First-principles data

## the reaction SiHI2* → SiI2* + H* on Si-terminated Mo3Si(110) precovered with 14.8 N per nm², 1.35 nm² cell
r2SCAN+rVV10//rev-vdW-DF2 results
remark: not checked against measurements; the surface itself rearranges; the layer rearranges into a lower form than its reference; the layer has a lower arrangement that the search missed; may include a further rebuilding of the surface; the products may have a lower form, or attract
reaction energy with each species adsorbed separately: 0.56 eV

## zinc-blende GaSb in F-43m, Ti on Ga's site, net spin 1 μB at charge 0 and 2 μB at charge -1
r2SCAN results
remark: from an extrapolated curve; such barriers missed their lab check, and real ones can be far lower
classical hole-capture energy barrier from the crossing of the configuration-coordinate curves, initial charge -1: 0.74 eV